{"compound": "alpha-quartz SiO2", "space_group": "P3221", "system": "Zr on Si's site next to interstitial O, charge +1, spin 1/2, about C1 symmetry, nucleus: Si with 4 O at 1.60 to 1.62 Å, 3.61 Å from the atom with the most spin", "method": "PBEsol on HSE06 geometries", "remark": "the isotropic part lacks core polarization", "isotropic HFCC of ²⁹Si [MHz]": 1.04, "A_dip(²⁹Si) (A∥ = A_iso + 2A_dip) [MHz]": -0.29}
{"compound": "4H-silicon carbide", "system": "substitutional cadmium impurity at the silicon site, 4H polytype, charge +1, spin 3/2, on the hexagonal site of Si, about C3v symmetry, nucleus: Si with 4 C at 1.86 to 1.88 Å, 1.86 Å from the atom with the most spin, mean of 3 alike, the lower in isotropic coupling's size of 2 such", "method": "hybrid DFT (HSE06)", "net spin within the atom's Voronoi cell [electrons]": 0.006, "s-orbital spin population in the atom's PAW sphere [electrons]": -0.002, "p-orbital spin population in the atom's PAW sphere [electrons]": -0.005, "d-orbital spin population in the atom's PAW sphere [electrons]": 0.009}
{"compound": "θ-Al2O3", "space_group": "C2/m", "system": "interstitial H, net spin 0 μB at charge +1 and 1 μB at charge 0", "method": "hybrid DFT (HSE06)", "remark": "one charge is never the lowest (negative U); from an extrapolated curve; such barriers missed their lab check, and real ones can be far lower", "classical barrier to electron trapping by the defect in charge state +1, from configuration-coordinate curves [eV]": 0.37, "Eb (Marcus), electron capture, q = +1 [eV]": 0.39, "ΔEb for h⁺ capture (Marcus), initial charge state 0 [eV]": 0.26}
{"compound": "gas-phase abstraction Ru(cod)(CO)3 + NH2 → Ru(cyclo[CH2CH2CHCHCH2CHCHCH])(CO)3 + NH3", "system": "cod: 1,5-cyclooctadiene", "method": "PW6B95-D3(BJ)//ωB97X-D3(BJ)", "remark": "the same calculation in ωB97M-V missed its lab check on activation energies", "activation enthalpy ΔH‡ at 298 K for the doublet pathway from isolated reactants [kJ mol⁻¹]": 0.2}
{"compound": "niobium at the (11-21)[1-100] symmetric tilt grain boundary in hcp ruthenium", "system": "Ru substitutional site, 0.7 Å off the boundary plane, 1 solute/0.84 nm²", "method": "DFT (r2SCAN)", "remark": "this method missed its lab check", "solute binding energy relative to a substitutional site in bulk Ru, negative if bound [eV]": -0.33}
{"compound": "amorphous Si2N2O with surface densities of 1.7 NH2, 3.4 OH and 3.4 NH per nm²", "system": "O atom (in HO2; bonded to O, and to Si of the surface) of the adsorbed product of the step NH2* + H2O2 → OOH* + NH3, θ = 0.85 nm⁻²", "method": "HSE06 ΔSCF on r²SCAN+rVV10 geometries", "remark": "its lab check passed, but had no case like this; one small patch, and a learned potential made the glass; the surface is metastable, as it has a lower form; the product may have lower forms; less sure, as electrons probably drifted into a level that the hole pulls down", "O 1s BE (vs. E_vac of the adsorbate-free surface, one-point calibration to experiment) [eV]": 538.37, "binding energy offset of the oxygen 1s photoemission peak from the substrate's own peak [eV]": 2.06}
{"compound": "O-site vacancy in amorphous quaternary In–Ga–Zn–O, In:Ga:Zn = 4:2:3", "system": "realization no. 3 of the 168-atom cell", "method": "HSE06 (relaxed in HSE06) + transition-state theory with r²SCAN prefactors", "remark": "a learned potential made the glass; not checked against measurements; corrected for the glass's own relaxation", "log D0 (base 10, D0 in cm²/s) from the Arrhenius relation D = D0 exp(-Ea/kT), q = +2, 100 to 400 °C": 0.0}
{"compound": "a-InGaZnO (In:Ga:Zn = 2:1:3)", "system": "Zn atom (bonded to 4 O; 3.81 Å from the defect) at an O vacancy holding two H (charge 0; as two H on metals; the missing O was bonded to 4 In; nearest metals In at 2.2 Å, In at 2.3 Å, In at 2.4 Å, In at 2.8 Å and Zn at 3.0 Å)", "method": "DFT (r2SCAN)", "remark": "such values missed their lab check; a learned potential made the glass", "nuclear quadrupole coupling constant C_Q of ⁶⁷Zn [MHz]": 27.4, "quadrupole asymmetry parameter η": 0.79}
{"compound": "excess nitrogen atom in a-TiN", "system": "single model, transition state limiting the easiest long-range path, neighbours N (1.72 Å), Ti (1.92 Å), Ti (2.04 Å), Ti (2.14 Å), ZPE not included", "method": "PBEsol on rescaled r²SCAN geometries", "remark": "not checked against measurements; exchange with the host's own atoms wasn't searched, and may be easier; for H in metallic glasses such barriers are mostly above the measured ones; a learned potential made the glass", "permeation activation energy (per atom, referenced to gas-phase N2) [eV]": 0.73}
{"compound": "NH3* → NH2* + H* on Al/Ni-terminated NiAl(110) with 6.4 preadsorbed NH per nm²", "system": "0.94 nm² of surface per periodic cell", "method": "harmonic transition-state theory on optB88-vdW//rev-vdW-DF2", "remark": "the same calculation in rev-vdW-DF2 missed its lab check on clean surfaces' barriers", "log10 of the reverse rate coefficient in s⁻¹ per surface site at 300 °C, for unit coverages of the reacting species": 4.2, "log10 of the reactive uptake coefficient at 300 °C, excluding site blocking by the layer": -4.7}
{"compound": "O interstitial near the Al2O3–Si(001) interface", "system": "0.6 Å into the Si from interface 2, the lower (001) face of Si against Al2O3, bonded to 2 Si at charge 0, bonded to 2 Al at charge -2", "method": "DFT (r2SCAN)", "remark": "one site in one model; shallow levels aren't counted", "stable charge state throughout the Si band gap [e]": 0.00}
{"compound": "rutile titania", "system": "defect pair of a substitutional aluminum impurity at the titanium site and a hydrogen interstitial defect, charge +1, spin 1/2, about C1 symmetry, nucleus: H with 1 O at 0.98 Å, part of the defect, 2.89 Å from the atom with the most spin", "method": "PBEsol on HSE06 geometries", "¹H isotropic hyperfine coupling constant [MHz]": 0.61, "T(¹H) (A∥ = A_iso + 2T) [MHz]": 1.69, "net spin within the atom's Voronoi cell [electrons]": 0.000}
{"compound": "a (101) superlattice of rutile TiO2 and ZrO2", "system": "2 and 2 cation planes in turn, stress-free, space group P21/c, the ideal rutile cell's axes, single domain at 0 K and fixed strain", "method": "DFT-PBEsol", "remark": "the same calculation in r2SCAN+rVV10 missed its lab check; undoped rutile TiO2 comes out much too soft", "smallest eigenvalue of the static dielectric tensor": 47.4, "middle principal value of the diagonalised static permittivity tensor": 68.2, "largest principal component of the total (electronic + ionic) static dielectric tensor": 95.9}
{"compound": "H2O2 + Si(OH)2(OSiH3)2 reaction yielding H2O + Si(OH)(OOH)(OSiH3)2 in water", "system": "in pure water, 1 M undissociated molecules, continuum solvation only", "method": "LC-ωPBE-D3(BJ)/SMD//B3LYP-D4", "remark": "checked against only a few measurements", "Gibbs free energy of reaction at 25 °C [kJ mol⁻¹]": 27.7}
{"compound": "tetragonal ZrAl3 (zirconium trialuminide)", "space_group": "I4/mmm, No. 139", "system": "D0₂₃ structure, (001)[110] shear, all other stresses relaxed", "method": "DFT (r2SCAN)", "frequency of the softest non-translational phonon mode in a small supercell under 17.5% shear strain (negative values denote imaginary modes) [THz]": 2.33}
{"compound": "(0001) surface of AlN with three fluorine atoms for every four outermost aluminum atoms", "system": "C atom (bonded to 3 H and Ga, and to Al of the surface; C-Ga 2.00 Å, C-surface Al 2.13 Å) of intact adsorbed GaMe3, θ = 1.00 nm⁻²", "method": "r²SCAN on r²SCAN+rVV10 geometries", "remark": "the slab has an unscreened polarization field; at best metastable, as a reacted form is lower; a bond of the surface opens", "ground-state QTAIM charge of C [e]": -0.91, "QTAIM charge of C in the presence of the core hole, including the hole's charge [e]": -1.48, "extra electrons in the adsorbate's Bader volumes with the core hole relative to the ground state (overestimate of charge transfer)": 0.17}
{"compound": "cubic perovskite strontium titanium oxide", "system": "substitutional bromine impurity at the oxygen site, using elemental reference phases for the atomic chemical potentials", "method": "r²SCAN with HSE06 band edges", "remark": "not converged with the cell's size; not checked against measurements", "ΔHf (EF = E_VBM + Eg/2) [eV]": 4.24, "equilibrium charge state for a mid-gap Fermi level [e]": 1}
{"compound": "h-boron nitride", "space_group": "P63/mmc, No. 194", "system": "defect pair of a substitutional carbon impurity at the boron site and a substitutional magnesium impurity at the boron site, at the measured lattice, charge -1, spin 1/2, about C1 symmetry, nucleus: B with 3 N at 1.44 to 1.46 Å, 2.48 Å from the atom with the most spin", "method": "DD-PBE0 on HSE06 geometries", "remark": "this charge is never the stable one", "a_iso(¹¹B) [MHz]": 3.89, "b(¹¹B) (A∥ = a + 2b) [MHz]": 2.79, "nuclear quadrupole coupling constant of ¹¹B [MHz]": 3.38, "net spin within the atom's Voronoi cell [electrons]": 0.044}
{"compound": "a-InGaZnO (In:Ga:Zn = 10:1:1)", "system": "In atom (bonded to 5 O; 2.95 Å from the defect) at interstitial H (charge +1; as a hydroxyl; nearest metals Zn at 2.5 Å, In at 2.8 Å, In at 2.9 Å, In at 2.9 Å and In at 3.0 Å)", "method": "HSE06 on r²SCAN geometries", "remark": "such values missed their lab check, which had only other elements; a learned potential made the glass", "indium-115 quadrupolar coupling C_Q [MHz]": -221}
{"compound": "initially adsorbate-free Mo(100) slab with S added at an areal density of 10.1 nm⁻²", "system": "recoil ejection of Mo from the surface, Mo launched straight out along the surface normal, E_recoil = 11.1 eV, 9×Mo-Mo + 4×Mo-S bonds, 1.56 Å under the highest atom, A = 0.79 nm², T = 0 K, one run", "method": "r²SCAN molecular dynamics", "perpendicular kinetic energy E⊥ of Mo at 12.8 fs [eV]": 9.38, "perpendicular kinetic energy E⊥ of Mo at 23.74 fs [eV]": 7.13, "perpendicular kinetic energy E⊥ of Mo at 38.67 fs [eV]": 5.85, "perpendicular kinetic energy E⊥ of Mo at 52.04 fs [eV]": 5.17, "perpendicular kinetic energy E⊥ of Mo at 69.43 fs [eV]": 4.19, "perpendicular kinetic energy E⊥ of Mo at 88.99 fs [eV]": 3.25}
{"compound": "cubic Cu (copper)", "space_group": "Fm-3m, No. 225", "system": "substitutional Ta-S pair (both on Cu sites), supercell of 108 sites, pair distance 4.56 Å, ideal sites 4.37 Å apart, 2 shared host neighbours", "method": "RPBE on rescaled r²SCAN geometries", "remark": "the same calculation in r2SCAN missed its lab check on indium's pairs in Cu and Ag; the interaction reaches far, so further shells and periodic images may matter", "Eb (positive if bound) [eV]": 0.080}
{"compound": "hexagonal Os (osmium)", "space_group": "P63/mmc, No. 194", "system": "self-supporting film (orientation (11-20), thickness 3.01 nm), 22-atomic-layer-thick film", "method": "RPBE on rescaled r²SCAN geometries", "remark": "functionals differ widely on its moments", "maximum magnetic moment per atomic site [μ_B]": 0.21, "min. on-site moment μ_min (negative if antiparallel to μ_max) [μ_B]": 0.00, "net magnetic moment per 44-atom cell (sum of atomic moments) [μ_B]": 0.96}
{"compound": "wurtzite InN", "space_group": "P63mc", "system": "V on In's site, charge +2", "method": "DFT (r2SCAN)", "smallest eigenvalue of the on-site force-constant matrix of V [eV/Å²]": 28.8, "on-site force constant of V along the intermediate principal axis [eV/Å²]": 29.3, "V self-force constant along the stiffest principal axis [eV/Å²]": 29.3}
{"compound": "Si(111), with one OH on each top Si atom", "system": "band of the symmetric Si-C stretch of CH3 bonded to Si (mixed with the symmetric Si-O stretch of O bonded to two Si; one mode per cell) at the reacting site after the step O-H* + SiMe3(NMe2) → O-SiMe3* + HNMe2, 1.2 nm² cell", "method": "r²SCAN+rVV10", "remark": "not checked against measurements; an idealized termination; the product may have lower forms", "IR band intensity per simulation cell (electric field along the surface normal) [km/mol]": 1.3}
{"compound": "monoclinic hafnium dioxide", "space_group": "P21/c, No. 14", "system": "defect pair of a substitutional titanium impurity at the hafnium site and a nitrogen interstitial defect, charge +2, spin 1/2, about C1 symmetry, nucleus: N with 2 O at 1.35 to 1.36 Å, 3 Hf at 2.43 to 2.93 Å and 1 Ti at 2.59 Å, part of the defect and with the most spin", "method": "DD-PBE0 on HSE06 geometries", "¹⁴N Fermi contact hyperfine constant [MHz]": 42.8, "¹⁴N anisotropic hyperfine constant b (A∥ = a + 2b) [MHz]": 42.4, "e²Qq/h (¹⁴N) [MHz]": 5.11, "net spin within the atom's Voronoi cell [electrons]": 0.673}
{"compound": "orthorhombic TiSi (titanium monosilicide)", "space_group": "Pnma, No. 62", "system": "vacancy-assisted antimony migration, substituting for Si, with an Si vacancy partner, cell setting b < c < a", "method": "PBEsol on r²SCAN geometries", "remark": "the same calculation in r2SCAN missed its lab check", "activation energy of diffusion at a fixed vacancy concentration [eV]": 2.94}
{"compound": "rock-salt ZnO with 12.5% Ga substitution and 6.25% compensating cation vacancies (both per cation site)", "system": "cell and ions relaxed to zero stress, single Zn39Ga6O48 SQS cell", "method": "DFT (LDA)", "remark": "the same calculation in r2SCAN+rVV10 missed its lab check", "energy relative to the wurtzite phase [meV per formula unit]": 113.8}
{"compound": "Rh_Si defect 5.0 Å beneath the Ni/Si-terminated (010) surface of NiSi", "system": "c > a > b cell setting", "method": "rev-vdW-DF2", "remark": "this method missed its lab check on pure metals", "energy to replace one silicon atom with rhodium using the elemental solids as reservoirs [eV]": 1.92}
{"compound": "the reaction RuCl2(CO)3* → RuCl(CO)3* + Cl* on Al/Ru-terminated RuAl(110)", "method": "RPBE//rev-vdW-DF2", "remark": "this method puts whole depositions too far uphill", "surface reaction energy ΔE, each adsorbate in its own cell [eV]": -0.50}
{"compound": "H interstitial in amorphous Sn-Zn-O (Sn:Zn = 1:1)", "method": "hybrid DFT (HSE06)", "remark": "a learned potential made the glass; not checked against measurements; leaves out levels buried in the valence band; some of its traps are shallow in r2SCAN, and may ionise in a larger cell", "site-to-site standard deviation of the filled KS defect state, q = -1, hydroxyl plus two trapped electrons [eV]": 0.44}
{"compound": "perovskite SrHfO3 with 1 Mg for Hf and 1 W for Hf in 8 formula units", "system": "lowest arrangement found, stress-free, space group P-1, pseudocubic axes a ≤ b ≤ c", "method": "DFT (LDA)", "remark": "the same calculation in PBEsol on the r2SCAN+rVV10 structure missed its lab check", "electronic dielectric constant along a": 4.56, "ε∞ along b": 4.58, "ε∞ along c": 4.54}
{"compound": "the reaction HCOOH* → CHOH* + O* on Ir(100)", "method": "harmonic transition-state theory on RPBE//rev-vdW-DF2", "log10 of the forward rate constant in s⁻¹ at 200 °C": 3.0, "log10 of the forward rate constant in s⁻¹ at 300 °C": 4.5, "log10 of the forward rate constant in s⁻¹ at 400 °C": 5.6, "log10 of the reverse rate coefficient in s⁻¹ per surface site at 300 °C, for unit coverages of the reacting species": 5.8, "log10 of the reaction probability per incident gas molecule at 300 °C": -10.5}